| crystal | symmetry | case | functional | result |
|---|---|---|---|---|
| Cl12OsS2 | C2/m | - | vdW-DF-C09 | net spin moment 0.13 μ_B/atom |
| LaPt3 | Pm-3m | - | r2SCAN meta-GGA | electronic density of states near the Fermi level (within about 0.2 eV) 0.553 states/eV per atom; average Fermi velocity 4.706 10⁵ m/s |
| CoF6Ga | R-3 | cell parameters taken from CrCoF6 | PBEsol+DMFT | largest persistent d-electron local moment in the paramagnet 3.819 μB; maximum equal-time d-shell moment 3.841 μB |
| Ir2SnPb7 | Cm | +0.5% biaxial strain in the (001) plane | PET-OMat-S (machine-learned potential) | volume 27.1 Å³ per atom |